DFT results

Crystal & Space group & System & Method & Remark & Result \\
\hline
ordered GaTe$_{0.5}$Se$_{0.25}$S$_{0.25}$ & P3m1 & substitutional Zn impurity at the Ga site (Zn$_{\mathrm{Ga}}$) (site 1 of 4), site fraction 1/16 & LDA & doubtful: the moment doesn't fit the electron count, so bands are partly filled on this k-mesh & net magnetic moment of the simulation cell (spin only) 0.544 Bohr magnetons; maximum atom-resolved spin moment 0.048 Bohr magnetons \\
ordered GaP$_{0.5}$As$_{0.5}$ & R3m & neutral vacant Ga site (Va$_{\mathrm{Ga}}$) (next to 1 As and 3 P), 32-atom host supercell, chemical potentials taken from the elemental phases & MACE-MPA-0 (machine-learned potential) & - & ΔE$_{f}$ 2.79 eV \\
Cu2AlGaS4 & I-4 & neutral Cu-on-Al antisite, 32-atom cell & PBE & doubtful & net magnetic moment of the simulation cell (spin only) 0.250 Bohr magnetons; maximum atom-resolved spin moment 0.026 Bohr magnetons \\
CrWMo$_{2}$O$_{12}$ & P4 & - & revPBE & doubtful: it includes the strain energy of another functional's geometry & alloy formation enthalpy from the P4cc parent compounds WMoO$_{6}$ and CrMoO$_{6}$ 18.09 meV atom⁻¹ \\
P$_{2}$Se$_{3}$ & P2$_{1}$/c & 2D form, 3L & HSE06 & - & calculated lowest direct band-gap energy E$_{dir}$ 2.517 eV \\
CsCl & Pm$\bar{3}$m & (110)-oriented surface, 8.4 Å thick & PBE+D4 & - & surface energy γ 0.24 J/m2 \\
PtNiAl$_{2}$ & I4/mmm & - & LDA & - & mean density of states in a window of roughly ±0.4 eV centred on E$_{F}$ 0.406 states/eV per atom \\
MoSi2-type Cr$_{2}$Al & - & (110)-oriented surface, 4.1 Å thick & SevenNet-l3i5 (machine-learned potential) & - & surface energy γ 2.39 J/m2 \\